DFT results

1. amorphous 10:1:1 indium-gallium-zinc oxide, O atom (neighbours Ga at 1.88 Å (which has 4 O), In at 2.06 Å (4 O), In at 2.07 Å (5 O)), quenched sample no. 4, free of defects, convolved with a 1 eV broadening function, energies calibrated on the observed peak of ZnO: LAK with a full core hole on r2SCAN geometries (remark: such values missed their lab check; a learned potential made the glass) photon energy at which the O K-edge absorption cross section first reaches 0.25 Mb 531.94 eV, spectral centroid E_c of the oxygen K-edge absorption in the range 528 to 548 eV 538.26 eV, energy of the 1st of 4 peaks in the oxygen K-edge X-ray absorption spectrum 533.4 eV, O K-edge photoabsorption peak location (no. 2 of 4) 534.9 eV, position of the 3rd of 4 oxygen K-edge X-ray absorption peaks 541.5 eV, O K-edge XANES peak energy (peak 4 of 4) 546.1 eV
2. amorphous In-Zn-O with In:Zn = 1:1, O atom (neighbours Zn at 1.94 Å (which has 4 O), In at 2.09 Å (5 O), In at 2.24 Å (6 O), Zn at 2.27 Å (4 O); 1.68 Å from the defect) at an O vacancy (charge +2; the missing O was bonded to 1 In and 3 Zn; nearest metals Zn at 1.9 Å, In at 2.1 Å, Zn at 2.2 Å, Zn at 3.1 Å and Zn at 3.2 Å), broadening width 1 eV, energies corrected to reproduce the experimental peak in ZnO: r2SCAN with half a core hole (remark: such values missed their lab check; a learned potential made the glass) photon energy at which the O K-edge absorption cross section first reaches 0.25 Mb 530.99 eV, spectral centroid E_c of the oxygen K-edge absorption in the range 528 to 548 eV 538.31 eV, energy of the 1st of 3 peaks in the oxygen K-edge X-ray absorption spectrum 533.9 eV, O K-edge photoabsorption peak location (no. 2 of 3) 537.8 eV, position of the 3rd of 3 oxygen K-edge X-ray absorption peaks 541.5 eV
3. non-crystalline InGaZnO4, O atom (neighbours Zn at 1.94 Å (which has 5 O), Ga at 1.95 Å (5 O), Ga at 2.02 Å (5 O), Zn at 2.08 Å (5 O)), quenched sample no. 6, free of defects, convolved with a 1 eV broadening function, energies calibrated on the observed peak of ZnO: LAK with a full core hole on r2SCAN geometries (remark: such values missed their lab check; a learned potential made the glass) photon energy at which the O K-edge absorption cross section first reaches 0.25 Mb 532.59 eV, spectral centroid E_c of the oxygen K-edge absorption in the range 528 to 548 eV 539.10 eV, energy of the 1st of 2 peaks in the oxygen K-edge X-ray absorption spectrum 534.8 eV, O K-edge photoabsorption peak location (no. 2 of 2) 541.5 eV
4. amorphous In-Zn oxide (In:Zn = 1:3), O atom (neighbours Zn at 2.02 Å (which has 4 O), Zn at 2.04 Å (4 O), In at 2.13 Å (5 O), In at 2.57 Å (6 O), In at 2.62 Å (5 O); 1.77 Å from the defect) at an O vacancy (charge +2; the missing O was bonded to 3 In and 1 Zn; nearest metals In at 2.0 Å, In at 2.2 Å, In at 2.6 Å, Zn at 2.8 Å and Zn at 2.9 Å), 1 eV broadening, energy scale calibrated to ZnO's measured peak: r2SCAN with a full core hole (remark: such values missed their lab check; a learned potential made the glass; includes a lasting rearrangement of the glass) photon energy at which the O K-edge absorption cross section first reaches 0.25 Mb 531.12 eV, spectral centroid E_c of the oxygen K-edge absorption in the range 528 to 548 eV 538.42 eV, energy of the 1st of 3 peaks in the oxygen K-edge X-ray absorption spectrum 532.6 eV, O K-edge photoabsorption peak location (no. 2 of 3) 537.4 eV, position of the 3rd of 3 oxygen K-edge X-ray absorption peaks 547.1 eV
5. amorphous 3:1:2 indium-gallium-zinc oxide, O atom (neighbours Zn at 1.92 Å (which has 4 O), Zn at 1.97 Å (4 O), Zn at 2.06 Å (5 O), In at 2.14 Å (5 O)), quenched sample no. 3, free of defects, convolved with a 1 eV broadening function, energies calibrated on the observed peak of ZnO: r2SCAN with a full core hole (remark: such values missed their lab check; a learned potential made the glass) photon energy at which the O K-edge absorption cross section first reaches 0.25 Mb 532.17 eV, spectral centroid E_c of the oxygen K-edge absorption in the range 528 to 548 eV 538.69 eV, energy of the 1st of 3 peaks in the oxygen K-edge X-ray absorption spectrum 534.5 eV, O K-edge photoabsorption peak location (no. 2 of 3) 537.6 eV, position of the 3rd of 3 oxygen K-edge X-ray absorption peaks 541.7 eV
6. amorphous 1:1:4 indium-gallium-zinc oxide, O atom (neighbours Zn at 1.94 Å (which has 4 O), Zn at 1.95 Å (4 O), Zn at 2.01 Å (4 O), Zn at 2.02 Å (3 O); 2.6 Å from the defect) at an O vacancy (charge 0; the missing O was bonded to 1 In and 3 Zn; nearest metals Zn at 1.5 Å, Zn at 1.7 Å, In at 1.9 Å, Zn at 2.5 Å and Zn at 3.6 Å), broadening width 1 eV, energies corrected to reproduce the experimental peak in ZnO: r2SCAN with a full core hole (remark: such values missed their lab check; a learned potential made the glass) photon energy at which the O K-edge absorption cross section first reaches 0.25 Mb 532.40 eV, spectral centroid E_c of the oxygen K-edge absorption in the range 528 to 548 eV 538.52 eV, energy of the absorption maximum in the single-peaked O K-edge spectrum 536.1 eV
7. amorphous 3:1:1 indium-gallium-zinc oxide, O atom (neighbours Zn at 1.91 Å (which has 4 O), In at 2.02 Å (6 O), In at 2.03 Å (6 O)), quenched sample no. 1, free of defects, convolved with a 1 eV broadening function, energies calibrated on the observed peak of ZnO: LAK with a full core hole on r2SCAN geometries (remark: such values missed their lab check; a learned potential made the glass) photon energy at which the O K-edge absorption cross section first reaches 0.25 Mb 531.51 eV, spectral centroid E_c of the oxygen K-edge absorption in the range 528 to 548 eV 538.72 eV, energy of the 1st of 3 peaks in the oxygen K-edge X-ray absorption spectrum 534.0 eV, O K-edge photoabsorption peak location (no. 2 of 3) 539.9 eV, position of the 3rd of 3 oxygen K-edge X-ray absorption peaks 544.2 eV
8. amorphous In-Ga-O with In:Ga = 3:1, O atom (neighbours Ga at 1.85 Å (which has 4 O), In at 2.11 Å (6 O), In at 2.20 Å (6 O)), quenched sample no. 3, free of defects, convolved with a 1 eV broadening function, energies calibrated on the observed peak of ZnO: LAK with a full core hole on r2SCAN geometries (remark: such values missed their lab check; a learned potential made the glass) photon energy at which the O K-edge absorption cross section first reaches 0.25 Mb 531.59 eV, spectral centroid E_c of the oxygen K-edge absorption in the range 528 to 548 eV 538.27 eV, energy of the 1st of 3 peaks in the oxygen K-edge X-ray absorption spectrum 533.5 eV, O K-edge photoabsorption peak location (no. 2 of 3) 535.5 eV, position of the 3rd of 3 oxygen K-edge X-ray absorption peaks 539.5 eV
9. amorphous In-Ga-Zn oxide (In:Ga:Zn = 2:2:1), mean spectrum of 8 random O atoms, defect-free, quenched sample 4, 1 eV broadening, energy scale calibrated to ZnO's measured peak: r2SCAN with a full core hole (remark: such values missed their lab check; a learned potential made the glass) photon energy at which the O K-edge absorption cross section first reaches 0.25 Mb 531.75 eV, spectral centroid E_c of the oxygen K-edge absorption in the range 528 to 548 eV 538.59 eV, energy of the absorption maximum in the single-peaked O K-edge spectrum 534.5 eV
10. non-crystalline In2O3, O atom (neighbours In at 2.01 Å (which has 5 O), In at 2.06 Å (5 O), In at 2.12 Å (6 O); 2.94 Å from the defect) at an O vacancy (charge +2; the missing O was bonded to 4 In; nearest metals In at 2.5 Å, In at 2.6 Å, In at 2.6 Å, In at 2.8 Å and In at 3.3 Å), broadening width 1 eV, energies corrected to reproduce the experimental peak in ZnO: r2SCAN with a full core hole (remark: such values missed their lab check; a learned potential made the glass) photon energy at which the O K-edge absorption cross section first reaches 0.25 Mb 531.45 eV, spectral centroid E_c of the oxygen K-edge absorption in the range 528 to 548 eV 538.50 eV, energy of the 1st of 3 peaks in the oxygen K-edge X-ray absorption spectrum 533.6 eV, O K-edge photoabsorption peak location (no. 2 of 3) 537.4 eV, position of the 3rd of 3 oxygen K-edge X-ray absorption peaks 539.9 eV
11. amorphous In-Ga-Zn oxide (In:Ga:Zn = 1:1:2), O atom (neighbours Zn at 1.95 Å (which has 4 O), Zn at 2.04 Å (4 O), In at 2.05 Å (5 O), In at 2.14 Å (6 O)), defect-free, quenched sample 1, 1 eV broadening, energy scale calibrated to ZnO's measured peak: r2SCAN with a full core hole (remark: such values missed their lab check; a learned potential made the glass) photon energy at which the O K-edge absorption cross section first reaches 0.25 Mb 531.58 eV, spectral centroid E_c of the oxygen K-edge absorption in the range 528 to 548 eV 538.86 eV, energy of the 1st of 4 peaks in the oxygen K-edge X-ray absorption spectrum 534.2 eV, O K-edge photoabsorption peak location (no. 2 of 4) 538.4 eV, position of the 3rd of 4 oxygen K-edge X-ray absorption peaks 541.2 eV, O K-edge XANES peak energy (peak 4 of 4) 546.3 eV
12. amorphous 1:3:6 indium-gallium-zinc oxide, O atom (neighbours Ga at 1.80 Å (which has 4 O), Ga at 1.85 Å (4 O), Zn at 2.06 Å (4 O); 3.22 Å from the defect) at an O vacancy (charge +2; the missing O was bonded to 2 Ga and 1 Zn; nearest metals Ga at 1.8 Å, Zn at 2.0 Å, Ga at 2.7 Å, Zn at 3.0 Å and Zn at 3.5 Å), broadening width 1 eV, energies corrected to reproduce the experimental peak in ZnO: r2SCAN with half a core hole (remark: such values missed their lab check; a learned potential made the glass; includes a lasting rearrangement of the glass) photon energy at which the O K-edge absorption cross section first reaches 0.25 Mb 532.61 eV, spectral centroid E_c of the oxygen K-edge absorption in the range 528 to 548 eV 539.02 eV, energy of the 1st of 2 peaks in the oxygen K-edge X-ray absorption spectrum 536.6 eV, O K-edge photoabsorption peak location (no. 2 of 2) 540.6 eV
13. amorphous In-Ga-Zn oxide (In:Ga:Zn = 4:1:1), O atom (of a hydroxyl; neighbours Ga at 1.96 Å (which has 4 O), In at 2.28 Å (5 O), In at 2.35 Å (5 O); H at 0.972 Å; 0.97 Å from the defect) at interstitial H (charge +1; as a hydroxyl; nearest metals Ga at 2.4 Å, In at 2.7 Å, In at 2.7 Å, Ga at 2.9 Å and Ga at 3.1 Å), 1 eV broadening, energy scale calibrated to ZnO's measured peak: LAK with a full core hole on r2SCAN geometries (remark: such values missed their lab check; a learned potential made the glass) photon energy at which the O K-edge absorption cross section first reaches 0.25 Mb 533.97 eV, spectral centroid E_c of the oxygen K-edge absorption in the range 528 to 548 eV 539.19 eV, energy of the 1st of 2 peaks in the oxygen K-edge X-ray absorption spectrum 535.8 eV, O K-edge photoabsorption peak location (no. 2 of 2) 539.4 eV
14. amorphous 2:1:2 indium-gallium-zinc oxide, O atom (neighbours Zn at 2.00 Å (which has 4 O), Zn at 2.03 Å (4 O), In at 2.08 Å (4 O), In at 2.20 Å (5 O); 2.93 Å from the defect) at an O vacancy (charge 0; the missing O was bonded to 2 In and 2 Zn; nearest metals Zn at 1.8 Å, In at 1.9 Å, Zn at 2.2 Å, In at 2.5 Å and In at 2.9 Å), broadening width 1 eV, energies corrected to reproduce the experimental peak in ZnO: LAK with a full core hole on r2SCAN geometries (remark: such values missed their lab check; a learned potential made the glass; it may ionize in a larger cell) photon energy at which the O K-edge absorption cross section first reaches 0.25 Mb 531.81 eV, spectral centroid E_c of the oxygen K-edge absorption in the range 528 to 548 eV 538.55 eV, energy of the 1st of 5 peaks in the oxygen K-edge X-ray absorption spectrum 533.2 eV, O K-edge photoabsorption peak location (no. 2 of 5) 535.8 eV, position of the 3rd of 5 oxygen K-edge X-ray absorption peaks 539.7 eV, O K-edge XANES peak energy (peak 4 of 5) 543.0 eV
15. amorphous 1:3:2 indium-gallium-zinc oxide, O atom (neighbours Ga at 1.86 Å (which has 4 O), Ga at 1.88 Å (4 O), Ga at 1.89 Å (4 O)), quenched sample no. 4, free of defects, convolved with a 1 eV broadening function, energies calibrated on the observed peak of ZnO: r2SCAN with half a core hole (remark: such values missed their lab check; a learned potential made the glass) photon energy at which the O K-edge absorption cross section first reaches 0.25 Mb 533.35 eV, spectral centroid E_c of the oxygen K-edge absorption in the range 528 to 548 eV 539.36 eV, energy of the absorption maximum in the single-peaked O K-edge spectrum 538.0 eV